Computed values

Ag4TiTe4 (I-42m) by TASK -> calculated bandgap 1.4 eV
Ag3Pd2Sn (C2), at 5 GPa by HSE06 hybrid DFT -> calculated bandgap 0.0 eV